First-principles data

At the r2SCAN level, monoclinic TaTlO4 [P2/c] shows an average Tl-site bond length (6 nearest neighbors) of 2.265 Å.